Computed values

compound; space group; method; result
triclinic ZrN2I4; P-1; r2SCAN+rVV10; "electron m* (∥ a) 0.27 m0; b-axis electron effective mass 44 m0"
Na2CdPtO4; P2/m; r2SCAN; "b-axis electron effective mass 0.82 m0; effective electron mass at 2° to the ab-plane normal 0.83 m0; electron effective mass along a direction 2° from [100] 1.0 m0"
CsCaErCl6; P312; r2SCAN+rVV10; "ab-plane effective electron mass 3.3 m0; electron effective mass along c 7.5 m0"
orthorhombic Cs(NH3)NH2; Pnma; r2SCAN; "b-axis electron effective mass 0.41 m0; electron m* (∥ a) 0.42 m0; electron effective mass along c 0.49 m0"
trigonal MgMnSnCl6; P-31c; r2SCAN+U+rVV10; "ab-plane effective electron mass 1.4 m0; electron effective mass along c 0.85 m0"
monoclinic PuBr3 (plutonium tribromide); C2/m; r2SCAN+rVV10; "b-axis electron effective mass 6.5 m0; electron effective mass along c 7.6 m0"
orthorhombic CsK2Sn2Br7; Imm2; r2SCAN+rVV10; "electron m* (∥ a) 0.13 m0; electron effective mass along c 1.5 m0"
monoclinic Li3Mn2CrO6; C2/m; r2SCAN+U; "b-axis electron effective mass 2.0 m0; electron effective mass along a direction 3° from [100] 3.5 m0; effective electron mass at 3° to the ab-plane normal 27 m0"
Rb3Nd2SmO6; C2/m; r2SCAN; "b-axis electron effective mass 0.61 m0; electron effective mass perpendicular to the bc plane 0.61 m0; electron effective mass along c 0.62 m0"
Rb2K3AgBr6; C2/m; r2SCAN+rVV10; "electron mass 6° off the c-axis 0.40 m0; CB effective mass m_e* at 6° from the a* direction 0.42 m0; b-axis electron effective mass 0.45 m0"
tetragonal La2O2(SO4) (lanthanum oxysulfate); I-42m; r2SCAN; "ab-plane effective electron mass 3.0 m0; electron effective mass along c 3.7 m0"
monoclinic Rb2KYCl6; P21/c; r2SCAN+rVV10; "b-axis electron effective mass 5.5 m0; effective electron mass at 10° to the ab-plane normal 6.4 m0; electron effective mass along a direction 10° from [100] 17 m0"
orthorhombic Na2BeCl4 (sodium tetrachloroberyllate); Pnma; r2SCAN; "b-axis electron effective mass 0.44 m0; electron effective mass along c 0.46 m0; electron m* (∥ a) 0.47 m0"
monoclinic C10H15NO; P21; r2SCAN+rVV10; "effective electron mass at 3° to the ab-plane normal 1.4 m0; b-axis electron effective mass 1.4 m0; electron effective mass along a direction 3° from [100] 8.7 m0"
Y2Zr24O51; Pmm2; r2SCAN; "b-axis electron effective mass 0.61 m0; electron m* (∥ a) 0.69 m0"
C13H18N2O; P21; r2SCAN+rVV10; "b-axis electron effective mass 4.8 m0; electron m* (∥ a) 10 m0"